Calculated properties

vdW-DF-cx predicts that Zn2NBr in P3m1, No. 156 (remark: doubtful: the gap is so narrow that the bands may be inverted) has a mean electron mass of 0.06 electron masses.
optB88-vdW predicts that K2Li8TaNbO10 in P1, No. 1 (+1.6% equibiaxial strain in (010), other strain components zero) (remark: doubtful) has a mean electron mass of 5.48 electron masses.
mBJ predicts that Ta2O5 in Pbam has a mean electron mass of 0.82 electron masses.
r²SCAN+D3(BJ) gives Hf4PtS2Se8 in P3m1 a mean electron mass of 0.52 electron masses.
LDA predicts that RbLuS2 (rubidium lutetium sulfide) in R-3m, No. 166 (lattice fixed to that of CsLuS2) has a mean electron mass of 0.53 electron masses.
rev-vdW-DF2 gives ordered GaSe0.5S0.5 in P-6m2, No. 187 ((0001) biaxial strain, ε = -1.2%) a mean electron mass of 0.17 electron masses.
PBE+D3(BJ) gives HfPtS4 (hafnium platinum sulfide) in P2/m, No. 10 a mean electron mass of 0.46 electron masses.
PBEsol gives Cu2ScAlO4 (copper scandium aluminum oxide) in P-6m2, No. 187 (+3% equibiaxial strain in (11-20), other strain components zero) a mean electron mass of 0.61 electron masses.
PBE gives Cd3ZnS3Se in P3m1, No. 156 a mean electron mass of 0.11 electron masses.
PBEsol gives a sheet of ZrSSe (-0.8% biaxial strain in its plane) a mean electron mass of 0.37 electron masses.
PBEsol gives InGa2AlO6 in R3 a mean electron mass of 0.25 electron masses.
PBE predicts that a 2D form of SnGePCl (isotropic in-plane strain of +1.5%) (remark: doubtful: the k-points may have missed a band edge, or a crossing of bands) has a mean electron mass of 0.54 electron masses.
vdW-DF predicts that PbZrO3 (lead zirconium oxide) in Amm2, No. 38 has a mean electron mass of 0.37 electron masses.
GLLB-SC gives TiSi2C3 in P3m1, No. 156 ((0001) biaxial strain, ε = -1.5%) a mean electron mass of 0.76 electron masses.
r²SCAN predicts that a 2D form of ordered Ga2Se1.5Te1.5 has a mean electron mass of 0.27 electron masses.
LDA predicts that P-AuBr ((001) biaxial strain, ε = +1.2%) has a mean electron mass of 0.78 electron masses.
PBE predicts that ordered AlP0.875As0.125 in R3m, No. 160 ((0001) biaxial strain, ε = -0.75%) has a mean electron mass of 0.33 electron masses.
PBE gives Ba2PbSn3O9 (barium lead tin oxide) in P4/mmm, No. 123 (under 10 GPa) a mean electron mass of 0.23 electron masses.
PBEsol+D3(BJ) gives Ca2SrP2O8 in R-3m, No. 166 (under uniaxial strain of +2.4% in the [0001] direction) a mean electron mass of 1.16 electron masses.
PBE gives Cd2Zn6S5Se3 in P3m1, No. 156 a mean electron mass of 0.13 electron masses.
r²SCAN gives YNbO4 (yttrium niobium oxide) in P-4m2, No. 115 (remark: doubtful) a mean electron mass of 0.68 electron masses.
r²SCAN predicts that HfSn2SiO8 in Pmmm, No. 47 has a mean electron mass of 0.32 electron masses.
LDA predicts that Li2TaNbO6 (lithium tantalum niobium oxide) in R3, No. 146 ((0001) biaxial strain, ε = +1.6%) (remark: doubtful) has a mean electron mass of 1.25 electron masses.
PBEsol+D3(BJ) predicts that MgHg3Ge2Se8 in C2, No. 5 ((001) biaxial strain, ε = +0.8%) has a mean electron mass of 0.06 electron masses.